Calculated properties

Within PBEsol on rescaled r2SCAN geometries, the Mg-B pair (Mg on Cu's site and interstitial B) in Cu (Fm-3m) (108-site supercell) (remark: not checked against measurements; the lone B has another site of nearly the same energy; only an order of magnitude, with no vibrational entropy) is found to have a log10 of the equilibrium pairing constant (the pairs' concentration over the product of the lone atoms', all per host atom, in dilute solution at 100 °C) of 3.4 and a log10 of the equilibrium pairing constant (the pairs' concentration over the product of the lone atoms', all per host atom, in dilute solution at 400 °C) of 2.3.